Computed values

r²SCAN+rVV10+SOC run on Pt-Ni-Cu-Al compound Pt4NiCuAl9 (space group Cm), neutral Al-site vacancy (VAl) (site 1 of 9), 45-atom cell, chemical potentials of the pure elements (remark: doubtful: it includes the strain energy of another functional's geometry) finished: E_f = 2.2 eV
HSE06 run on Sc-Hf-Zr-Ti compound ScHf2Zr4Ti (space group P4/mmm), neutral interstitial Ti (Ti_{i}), 32-atom cell, chemical potentials of the pure elements (remark: doubtful: it includes the strain energy of another functional's geometry) finished: E_f = 2.5 eV
r²SCAN-L run on barium silicide (BaSi) (space group Pnma), neutral Ba-site vacancy (VBa), 32-site supercell, μ_Si at the Si-rich limit (remark: doubtful: it includes the strain energy of another functional's geometry) finished: E_f = 1.0 eV
PBEsol run on Ca-Cu-Ga compound Ca2Cu3Ga (space group P63/mmc), neutral Ca-site vacancy (VCa), 36-atom cell, chemical potentials of the pure elements finished: E_f = 1.3 eV
PBEsol run on potassium phosphide (K2P3) (space group Fddd), neutral K-site vacancy (VK) (10-fold site), 40-site supercell, μ_K at the K-rich limit finished: E_f = 2.1 eV
WC run on BaCuSi (space group P4/nmm), neutral H interstitial, 24-atom cell, from the pure elements (remark: doubtful: it includes the strain energy of another functional's geometry) finished: E_f = -0.2 eV
r2SCAN run on Ca-La-Pt compound Ca3LaPt8 (space group P3m1), neutral Pt-site vacancy (VPt) (site 1 of 4), 36-atom cell, chemical potentials of the pure elements finished: E_f = 1.5 eV
HSE06 run on Zr2Ti2NbN5 (space group R3m), neutral Zr vacancy (site 2 of 2), 40-atom cell, from the pure elements (remark: doubtful: it includes the strain energy of another functional's geometry) finished: E_f = 2.5 eV
MS-PBEl run on silver cadmium tin selenide (Ag2CdSnSe4) (space group Pm), neutral Sn antisite on the Cd site (SnCd), 32-atom cell, chemical potentials of the pure elements (remark: doubtful: it includes the strain energy of another functional's geometry) finished: E_f = 0.1 eV
PBEsol run on Ba2SrCr2O8 (space group R3m), neutral Cr vacancy (site 2 of 2), 26-atom cell, from the pure elements finished: E_f = 11.5 eV
N12 run on calcium indium nitride (Ca9In4N) (space group P-1), neutral interstitial N (N_{i}), 28-atom cell, chemical potentials of the pure elements (remark: doubtful: it includes the strain energy of another functional's geometry) finished: E_f = -1.1 eV
PBEsol run on Mg2CdZnO4 (space group P4/mmm), neutral O vacancy (next to 1 Cd, 3 Mg and 2 Zn), 32-atom cell, from the pure elements finished: E_f = 4.3 eV
PBEsol run on Ge3C2 (space group I-4m2), neutral C-site vacancy (VC) (site 1 of 2), 50-site supercell, μ_Ge at the Ge-rich limit finished: E_f = 2.4 eV
MACE-MPA-0 (machine-learned potential) run on Zr3TiAs4 (space group P3m1), neutral As vacancy (site 2 of 4), 32-atom cell, from the pure elements finished: E_f = 3.6 eV
MACE-MPA-0 (machine-learned potential) run on rock-salt SnSe (space group Fm-3m), neutral Sn-on-Se antisite, 32-atom cell, Sn-rich finished: E_f = 0.6 eV
HSE06 run on yttrium platinum arsenide (YPtAs) (space group P63/mmc), neutral interstitial As (As_{i}), 36-atom cell, chemical potentials of the pure elements (remark: doubtful: it includes the strain energy of another functional's geometry) finished: E_f = 1.1 eV